## zinc blende gallium nitride
DFT-PBEsol results
D$_{calc}$: 6.117 g/cc
average nearest-neighbor distance: 1.947 Å
cell parameter a: 4.497 Å
smallest separation between any gallium atom and another atom: 1.947 Å
expt.: density = 6.08 g/cm³ (zincblende), a = 4.502 Å (zincblende, grown from Na-Ga melt)